Calculated properties

CdZnTe2 in I-42d, #122, silver interstitial defect / a hydrogen-like model (on r²SCAN+rVV10's band mass) (remark: a hydrogen-like estimate) / defect's donor level, below the conduction-band bottom: 0.01 eV / defect's deepest level, from the nearer band edge: 0.01 eV
ZrSnO3 in R-3, #148, hydrogen interstitial defect / r²SCAN+rVV10, against HSE06's band edges / defect's donor level, below the conduction-band bottom: 1.32 eV / defect's acceptor level, above the valence-band top: 1.63 eV / defect's deepest level, from the nearer band edge: 1.32 eV / formation energy of interstitial H⁺ at the valence-band top, from H2 gas: -0.05 eV
Er2ZnS4 in Pnma, C on S's site / r²SCAN, against HSE06's band edges (remark: 4f levels left out) / defect's donor level, below the conduction-band bottom: 2.49 eV / defect's acceptor level, above the valence-band top: 1.28 eV
monoclinic gallium(III) oxide, silver-for-gallium substitution / r²SCAN, against HSE06's band edges / defect's donor level, below the conduction-band bottom: 2.83 eV / defect's acceptor level, above the valence-band top: 2.64 eV / defect's deepest level, from the nearer band edge: 1.54 eV
baddeleyite (zirconium dioxide), vanadium-for-zirconium substitution / r²SCAN, against HSE06's band edges / defect's donor level, below the conduction-band bottom: 3.08 eV / depth of V's deepest level: 2.45 eV / defect's acceptor level, above the valence-band top: 2.75 eV
AgIn2AsS2 in I-4m2, interstitial Br / r²SCAN+rVV10, against HSE06's band edges / defect's donor level, below the conduction-band bottom: 0.15 eV / defect's acceptor level, above the valence-band top: 0.65 eV / defect's deepest level, from the nearer band edge: 0.15 eV
Mg3Te2Se in Cc, #9, sodium interstitial defect / a hydrogen-like model (on r²SCAN+rVV10's band mass) (remark: a hydrogen-like estimate) / defect's donor level, below the conduction-band bottom: 0.06 eV / defect's deepest level, from the nearer band edge: 0.06 eV
La4Bi2O9 in P1, #1, lead-for-bismuth substitution / r²SCAN, against HSE06's band edges / defect's donor level, below the conduction-band bottom: 2.49 eV / defect's acceptor level, above the valence-band top: 1.19 eV / defect's deepest level, from the nearer band edge: 1.19 eV